DFT results

Task: estimate the ωB97M-V//ωB97X-D3(BJ) result for bond cleavage in gaseous IrOBr2⁻ yielding IrOBr⁻ and a neutral Br atom (remark: not checked against measurements; includes a large, rough spin-orbit shift; a ground state's spin is unsure).
Answer: dissociation energy (T = 0 K) 2.73 eV

Task: estimate the r²SCAN+rVV10 result for the reaction H* + H* → H2(g) (recombinative desorption) with one atom from each of two neighbouring top atoms that aren't dimerised (GeH-H and SnH-H) on hydrogen-terminated Ge(001)-2×1 surface (2.56 nm² simulation cell).
Answer: ZPVE correction to the activation barrier -0.06 eV and zero-point correction to ΔE_rxn, to the separated products -0.11 eV

Q: What does LDA give for polar orthorhombic (Pca21) HfO2 with Sr on 3.12% of the cation sites and compensating vacancies on 1.56% of the O sites (clamped to the polar phase's (111) plane at 0% biaxial strain, in its own lowest orientation, one quasi-random Hf31SrO63 cell) (remark: not checked against measurements)?
A: The total energy relative to the ferroelectric orthorhombic (Pca2_1) film is 0.0 meV per formula unit.

Q: What does r²SCAN+rVV10 give for initially bare Al(100), after adsorbing 18.9 H per nm² (1.27 nm² cell)?
A: The number of back bonds broken in the simulation cell is 0.0.

Task: estimate the r2SCAN result for (0001) cleavage through a layer of substitutional Mg on Ru sites in Ru (ruthenium) (P63/mmc) (Mg areal density 3.95 nm⁻², i.e. 1 per 4 in-plane primitive cells, uncharged cell, interlayer spacing 2.13 Å at the cut).
Answer: decohesion stress at 2.2 Å opening without atomic relaxation 6.96 GPa

Task: estimate the HSE06 result for P on Si's site next to interstitial H in beta-Si3N4 (P63/m) (charge -1, spin 1/2, about C1 symmetry, nucleus: Si with 4 N at 1.72 to 1.74 Å, 2.59 Å from the atom with the most spin) (remark: this charge is never the stable one; the isotropic part lacks core polarization).
Answer: ²⁹Si Fermi contact term -15.4 MHz and b(²⁹Si) (A∥ = a + 2b) -1.62 MHz

Q: What does PBEsol ΔSCF on r²SCAN+rVV10 geometries give for a Y atom (bonded to 15 C, and to O of the surface) of intact adsorbed YCp3 on OH-terminated α-cristobalite SiO2(101) bearing 4.9 single Si–OH groups per square nanometer (adsorbed at an areal density of 0.61/nm²) (remark: not checked against measurements; less sure for a transition metal in a compound)?
A: The core-level Y 3d5/2 binding-energy shift (relative to Y bonded to 15 C in gaseous YCp3) is -0.58 eV.

Q: What does HSE06-D3(BJ)//r²SCAN+rVV10 give for the reaction O-H* + WF6 → O-WF5* + HF (first ligand exchange) on amorphous InGaZnO4 with a surface OH concentration of 6.9 per nm² (1.16 nm² simulation cell) (remark: not checked against measurements; one patch of a glass that a learned potential made; other bonds change too)?
A: The energy of adsorption before reaction, with negative values for bound states is -1.72 eV, the overall reaction energy, from separated reactants to separated products is -1.08 eV, the reaction energy from separated reactants to adsorbed products, before desorption is -1.86 eV and the energy cost of desorbing the gaseous product from the surface is 0.78 eV.

Task: estimate the scalar-relativistic MP2 result for a free pair of neutral nitrogen and mercury atoms (lowest-energy state found, with respect to the isolated atoms) (remark: not checked against measurements).
Answer: interaction energy at a separation of 0.2 Å 8790.2 eV, interaction energy at a separation of 0.25 Å 5452.4 eV, interaction energy at a separation of 0.3 Å 3555.2 eV, interaction energy at a separation of 0.35 Å 2391.0 eV, interaction energy at a separation of 0.4 Å 1668.6 eV and interaction energy at a separation of 0.45 Å 1202.1 eV

Q: What does r²SCAN-D4/SMD//B3LYP-D4 give for the GeH(SiH3)(OH)-SiH3 + HO2⁻ reaction in aqueous solution (Ge–Si bond oxidation, SiGe cluster model) (reactants plus 3 explicit H2O, etchant conc. 1 M, multistep oxidative route) (remark: this method missed its lab check; the vibrations don't confirm a saddle)?
A: The G_rel of the 1st TS (forming Si–O bond, 25 °C, zero at separated reactants) is 21.8 kJ/mol.

Task: estimate the scalar-relativistic r²SCAN result for a free pair of neutral oxygen and molybdenum atoms (CM-frame energies, classical scattering off the repulsive wall of the lowest electronic state found) (remark: not checked against measurements).
Answer: transport cross section at 100 eV 2.49 Å², transport cross section at 300 eV 1.57 Å², transport cross section at 1000 eV 0.797 Å² and transport cross section at 3000 eV 0.359 Å²

Task: estimate the r²SCAN+rVV10//rev-vdW-DF2 result for the fragmentation of adsorbed SiH3SiH2SiH2 into SiH3SiH2 and SiH2 adspecies on Si-terminated t-MoSi2(112) (remark: not checked against measurements).
Answer: ΔEr (each adsorbed species calculated separately) -0.60 eV